Formula & Space group & System & Functional & Remark & Result & experiment \\
\hline
TiCrAs & I4/mmm & - & r²SCAN & - & maximum local magnetic moment 2.70 μB; spontaneous magnetization 0.00 T; absolute DOS spin polarization at E_F 0.0 %; energetic preference for ferromagnetism over the lowest-lying alternative ordering -230 meV per magnetic atom & - \\
CsCrSe2 & R-3m & - & GGA-PBE & - & maximum local magnetic moment 2.95 μB; spontaneous magnetization 0.00 T; energetic preference for ferromagnetism over the lowest-lying alternative ordering 0.0 meV per magnetic atom & - \\
Sc2Ni2Pb & P4/mbm & - & r²SCAN & - & shear modulus 40 GPa; Young's modulus 107 GPa & - \\
Tl7Fe2F11 & P1 & - & the learned potential PET-OMATPES, at its own relaxed structure and not DFT's & - & mean atomic volume of the MLFF-optimized structure 18.30 Å3/atom; E_f (MLIP energies, MLIP-relaxed geometries) -2.023 eV/atom; machine-learned force field energy above the hull of competing phases at MLFF-optimised geometries 35 meV atom⁻¹ & - \\
K2Co(CO3)2 & P21 & - & r2SCAN+rVV10 & - & enthalpy of formation -1.7 eV/atom & - \\
Cs4PbSnBi4 & I222 & - & HSE06 & - & magnetic moment 0.0 Bohr magnetons per atom & - \\
TlLaTe4 & P4/nbm & - & r2SCAN+rVV10 & - & mean atomic volume 35 Å3/atom & - \\
Ba2SbCl & Fm-3m & - & r2SCAN+rVV10 & - & enthalpy of formation -1.9 eV/atom & - \\
LaMn4Al8 & I4/mmm & - & r²SCAN & - & mean atomic volume 16 Å3/atom & - \\
TaCCl6F2 & P1 & - & r2SCAN+rVV10 & - & crystal density 3.19 g/cc; formation energy with respect to competing phases 63 meV atom⁻¹; cohesive energy per atom 4.06 eV/atom & - \\
K3Fe2Cl9 & Cm & - & r2SCAN+U+rVV10 & - & mean atomic volume 25 Å3/atom & - \\
Pd4Au3Hg & Im-3m & - & GGA-PBE & - & calculated E_gap 0.0 eV & - \\
ZrPdGe & P-62m & - & r²SCAN & - & incompressibility 158 GPa & - \\
CNSeCl & Pnma & - & r2SCAN+D4 & - & crystal density 2.62 g/cc; formation energy with respect to competing phases 484 meV atom⁻¹ & - \\
NpPd2Ge2 & P4/nmm & - & r²SCAN & - & crystal density 10.53 g/cc; cohesive energy per atom 4.73 eV/atom & - \\
AgScF4 & I4/mcm & - & r²SCAN & - & mean atomic volume 13 Å3/atom & - \\
Ni3TeO6-type Mn2FeWO6 & - & - & r²SCAN & - & enthalpy of formation -2.0 eV/atom & - \\
ErNiGe & Pnma & - & GGA-PBE & 4f moments left out & magnetic moment 0.0 Bohr magnetons per atom & - \\
NaCuFe2S4 & Cm & - & r2SCAN+rVV10 & - & maximum altermagnetic spin splitting 0.36 eV; average AM spin splitting 0.084 eV; E(lowest non-altermagnetic order) − E(lowest altermagnetic order) 0.1 meV per magnetic atom & - \\
Heusler Co2TiAl & - & - & GGA-PBE & - & crystal density 6.45 g/cc; formation energy with respect to competing phases -122 meV atom⁻¹; cohesive energy per atom 5.31 eV/atom; DOS at E_F 0.36 per eV per atom & - \\
RbCuZrS3 & Cmcm & - & r²SCAN & - & mean atomic volume 23 Å3/atom & - \\
MnAs (manganese arsenide) & P6_3/mmc & - & r²SCAN & - & maximum local magnetic moment 3.95 μB; spontaneous magnetization 1.09 T; absolute DOS spin polarization at E_F 95 %; energetic preference for ferromagnetism over the lowest-lying alternative ordering 45 meV per magnetic atom & MnAs (NiAs type, P63/mmc): ordered moment = 2.7 μB (powder, for Mn, 293 K, magnetic form factor extrapolated to zero scattering vector, neutron diffraction); MnAs (hexagonal, P63/mmc): saturation magnetisation = 0.842 T \\
BaHfF6 & Fm-3m & - & HSE06 & - & calculated direct band gap 9.11 eV & - \\
Rb2PaTaO6 & Fm-3m & - & r2SCAN+U & - & incompressibility 170 GPa & - \\
BiAuS2 & P2_1/m & - & HSE06 & - & calculated direct band gap 1.82 eV & - \\
α-lithium nitride & - & - & r²SCAN & - & crystal density 1.33 g/cc; formation energy with respect to competing phases -252 meV atom⁻¹; cohesive energy per atom 2.83 eV/atom & density = 1.28 g/cm³ \\
LiHf2AsS3 & P21/m & - & r²SCAN & - & crystal density 5.89 g/cc; formation energy with respect to competing phases 19 meV atom⁻¹; cohesive energy per atom 5.26 eV/atom & - \\
Cs2CaSbI & P4/nmm & - & HSE06 & - & calculated direct band gap 2.49 eV & - \\
NH4WCl4 & C2 & - & r2SCAN+rVV10 & - & magnetic moment 0.0 Bohr magnetons per atom & - \\
Ni2O3 (nickel sesquioxide) & R-3 & - & HSE06 & - & electronic band gap at the HSE06 level 1.82 eV & - \\
N3S4Cl & P2_1/m & - & HSE06 & - & calculated direct band gap 2.44 eV & - \\
ZnPdF6 & R-3 & compare: mixture & PBEsol against the same mixture & - & PBEsol decomposition energy ΔE_decomp (compound minus competing-phase mixture) -71 meV atom⁻¹ & - \\